DFT results

Crystal; Space group; System; Method; Electron affinity [eV]
CsBi2F7; -; (100) film, about 7 Å thick (on the ordered crystal's own axes), with H for the outermost F; HSE06; 2.52
MgZn2S2Te; Imm2; (100) surface, 8.0 Å film; PBEsol; 3.54
Cs2PdS2; Immm; (010) surface, 14.7 Å film; r2SCAN+SOC; 2.90
TlPO₃; No. 14; (001) face, 6.0-Å-thick slab; N12; 2.32
CuKTe; No. 187; (112̄0) face, 11.0-Å-thick slab; HSE06; 2.33
ReZrS₄; -; niobium at the rhenium position in a sheet, 1 out of 6; r2SCAN; 5.75
ScGeTaO6; P42nm; (100) surface, 9.3 Å film; HSE06; 4.55
CaGeSeO₆; No. 149; (112̄0) face, 4.9-Å-thick slab; PBEsol; 4.07